PBEsol predicts that Mg substituting for Ge in hexagonal Mn3Ge [P63/mmc] (1 in 6) has a ΔE_sub of 2.42 eV. PBEsol predicts that a substitutional Au impurity at the Ge site in β-Ge₃N₄ (1 in 18) has a ΔE_sub of 6.59 eV. BEEF-vdW gives a substitutional As impurity at the Sn site in TaSn₂ [P3₂12] (1 in 18) (remark: doubtful: it includes the strain energy of another functional's geometry) a ΔE_sub of -0.11 eV. PET-OMat-S (machine-learned potential) gives Cd substituting for Zn in chalcopyrite ZnSnAs2 [I-42d] (1 in 8) a ΔE_sub of 0.35 eV. r2SCAN+D3(BJ)+SOC gives a substitutional Ir impurity at the Pt site in Ti₃Pt [Pm-3n] (1 in 8) a ΔE_sub of 0.31 eV. PBEsol gives Cd substituting for Bi in ZrPd6Bi [P4/mmm] (1 in 4) a ΔE_sub of -1.03 eV. HSE06 gives a substitutional Lu impurity at the W site (site 2 of 2) in monoclinic WO₃ [P2₁/c] (1 in 8) (remark: doubtful: it includes the strain energy of another functional's geometry) a ΔE_sub of 3.89 eV. HSE06 gives Ni substituting for Si in Ti3FeAl3Si2 [P31m] (1 in 6) a ΔE_sub of -0.15 eV. MACE-MPA-0 (machine-learned potential) gives Zn substituting for Al in ZrPt3Al2 [P63/mmc] (1 in 12) a ΔE_sub of 0.90 eV. PET-MAD-S 1.6 (machine-learned potential) gives a substitutional In impurity at the Al site (next to 6 Al and 6 Cu) in NiCu₂Al₂ [R3m] (1 in 14) a ΔE_sub of 1.03 eV. HSE06 gives a substitutional Na impurity at the Sb site (site 2 of 2) in trigonal GeSb₄Te₇ (1 in 16) (remark: doubtful: it includes the strain energy of another functional's geometry) a ΔE_sub of -0.58 eV. r2SCAN gives a substitutional Mo impurity at the Co site in cubic Laves phase TaCo₂ (1 in 16) a ΔE_sub of 0.51 eV. TM predicts that a substitutional Sb impurity at the Te site (site 2 of 2) in LaY₂In₃Te₆ [C2/m] (1 in 18) (remark: doubtful: it includes the strain energy of another functional's geometry) has a ΔE_sub of 1.10 eV. BLYP predicts that a substitutional K impurity at the Rb site in RbH₂SeI [Pmma] (1 in 8) (remark: doubtful: it includes the strain energy of another functional's geometry) has a ΔE_sub of 0.03 eV. r2SCAN predicts that a substitutional O impurity at the C site in TiTa₂C₂ [C2/c] (1 in 12) has a ΔE_sub of -2.33 eV. r2SCAN gives Ni substituting for Cu in Ti3CuAl2 [P2/m] (1 in 4) a ΔE_sub of -0.32 eV. HSE06 gives a substitutional Cu impurity at the Zn site in Sc₂RuZn₄ [P4/nmm] (1 in 16) a ΔE_sub of 0.38 eV. PET-MAD-S 1.6 (machine-learned potential) predicts that a substitutional Al impurity at the Mo site in A15 Mo₃Si (1 in 24) has a ΔE_sub of 0.50 eV. PBEsol gives a substitutional Nb impurity at the Si site in Zr₂Si [I4/mcm] (1 in 8) a ΔE_sub of 3.54 eV. TM gives Ge substituting for Sb in Y3Cu3Sb4 [I-43d] (1 in 16) (remark: doubtful: it includes the strain energy of another functional's geometry) a ΔE_sub of 0.91 eV. PBEsol predicts that a substitutional N impurity at the C site (site 2 of 2) in β-Nb₂C (1 in 9) has a ΔE_sub of -1.65 eV. r2SCAN predicts that a substitutional Sb impurity at the Ta site in TaSi₂ [P3₁12] (1 in 9) has a ΔE_sub of 6.05 eV. r2SCAN gives a substitutional Li impurity at the Cu site (5-fold site) in Sr₂Cu₃InSn₄ [P-4m2] (1 in 12) a ΔE_sub of -0.31 eV. HSE06 predicts that a substitutional Ge impurity at the Bi site in BaLaNiBiO₆ [Cm] (1 in 4) (remark: doubtful: it includes the strain energy of another functional's geometry) has a ΔE_sub of -7.24 eV. r2SCAN gives a substitutional As impurity at the Pd site (11-fold site) in Pd₂Ge [P31m] (1 in 18) a ΔE_sub of 1.91 eV. HSE06 gives a substitutional P impurity at the S site in MgCdSTe [I2₁2₁2₁] (1 in 8) (remark: doubtful: it includes the strain energy of another functional's geometry) a ΔE_sub of 3.04 eV. MACE-MPA-0 (machine-learned potential) gives a substitutional Si impurity at the In site in Ba₂Zn₄InGe₃ [P-4m2] (1 in 4) a ΔE_sub of 0.20 eV. r2SCAN gives a substitutional Sr impurity at the Zr site in CdI2-type ZrTe₂ (1 in 9) (remark: doubtful: it includes the strain energy of another functional's geometry) a ΔE_sub of 0.75 eV. LDA predicts that N substituting for S (site 1 of 2) in 4Hb-TaS2 [P63/mmc] (1 in 24) (remark: doubtful: it includes the strain energy of another functional's geometry) has a ΔE_sub of 0.23 eV. PBEsol predicts that a substitutional Ag impurity at the Ni site in ilmenite NiTiO₃ (1 in 8) (remark: not the ground state) has a ΔE_sub of 2.06 eV. PET-OMat-S+D3(BJ) (machine-learned potential) gives a substitutional Cd impurity at the Al site in AlSBr [C2/m] (1 in 12) a ΔE_sub of 2.07 eV. HSE06 predicts that a substitutional La impurity at the Y site (8-fold site) in Y₅Ge₃O [P6₃/mcm] (1 in 20) (remark: doubtful: it includes the strain energy of another functional's geometry) has a ΔE_sub of 0.62 eV.